Calculated properties

Compound & Symmetry & Case & Functional & Remark & Result & observed \\
\hline
(2 0 1) Sn$_2$Pd$_2$Nd surface & P4/nmm & - & DFT-r2SCAN & - & work function Φ 3.90 eV & - \\
SrTaF$_7$ & P2$_1$/m & - & r2SCAN0 & - & cell volume per atom 12.9 Å3/atom & - \\
Y$_3$Ge$_2$ & P4/mbm & - & DFT-r2SCAN & - & r2SCAN resistivity of a square wire of width 8 nm at room temperature, including any spin-orbit correction 121.6 μΩ-cm; r2SCAN Drude scattering time τ of electrons at room temperature, including any SOC correction 4.8 fs; phonon-limited resistivity at 77 K from the Ziman formula (r2SCAN, including any spin-orbit correction) 24.47 μΩ-cm; unscreened free-carrier plasma energy (r2SCAN meta-GGA, any SOC correction included) 2.78 eV; temperature coefficient of the phonon-limited resistivity at room temperature (r2SCAN, with any spin-orbit correction) 0.350 % per K; maximum-to-minimum directional resistivity ratio 2.70 & - \\
K3MoF6 & Fm-3m & (111) surface & r2SCAN+U & perhaps lowered by a distortion & specific surface energy 0.31 J m-2 & - \\
Sr$_2$RhO$_4$ & I4$_1$/acd & - & r2SCAN, with independent particles & - & k (film, λ = 193 nm) 1.08; film RI at 193 nm 1.47; layer thickness d (OD = 3, λ = 193 nm) 101 nm & - \\
β-Ga$_2$O$_3$ & - & - & r2SCAN0, of the electrons alone, at long wavelengths & - & optical anisotropy Δn 0.036; index of refraction (n) 1.848 & refractive index 1.93 \\
B2 FeCo & Pm-3m & (210) face & DFT-r2SCAN & - & specific surface energy 2.92 J m-2 & - \\
VNiP & Pnma & - & DFT-r2SCAN & - & calculated density 6.67 g/cm^3; decomposition energy ΔE$_d$ (compound minus competing phases) -38 meV/atom; DOS at the Fermi level 0.50 per eV per atom & - \\
Y$_3$Ga$_5$O$_{12}$ garnet & - & gap: G0W0 & the Bethe-Salpeter equation (on r2SCAN's bands, from G0W0's gap) & - & computed E$_{opt}$ (lowest bright exciton, QP gap from G0W0) 5.75 eV & - \\
PrYCo$_4$ & F-43m & (100) face & DFT-r2SCAN & - & specific surface energy 1.27 J m-2 & - \\
ScTiO & P3m1 & - & DFT-r2SCAN & - & cell volume per atom 13.6 Å3/atom & - \\
Al$_5$Si & P4/mmm & - & DFT-r2SCAN & - & modulus of rigidity (G) 36 GPa; tensile modulus 95 GPa & - \\
Hf$_4$GaN$_2$ & P6$_3$/mmc & (10-13) face & DFT-r2SCAN & - & work function Φ 3.94 eV & - \\
Y$_4$Pt$_3$Ga & Pmm2 & - & DFT-r2SCAN & - & magnetic moment per atom 0.00 μB/atom & - \\
Mg$_2$Ge$_3$O$_8$ & C2/m & - & DFT-r2SCAN & - & κ$_{lat}$ along the a axis at room temperature from the phonon Boltzmann equation in r2SCAN 14.44 W/mK; phonon thermal conductivity along b at room temperature from r²SCAN Boltzmann transport calculations 18.50 W/mK; lattice thermal conductivity along [001] at room temperature obtained by solving the BTE with r2SCAN force constants 24.26 W/mK; phonon mean free path at 50% cumulative lattice thermal conductivity at room temperature (BTE, r2SCAN) 82.4 nm; isotope-pure κ$_{ph}$ at room temperature, averaged over directions (BTE, r2SCAN) 19.46 W/mK; four-phonon scattering rate of heat-carrying phonons normalized to their total rate at room temperature (Boltzmann equation, r2SCAN functional) 2.5 % & - \\
YMoO3 & Pnma & - & DFT-r2SCAN & - & calculated density 6.37 g/cm^3; decomposition energy ΔE$_d$ (compound minus competing phases) 148 meV/atom; cohesive energy per atom 6.46 eV atom⁻¹ & - \\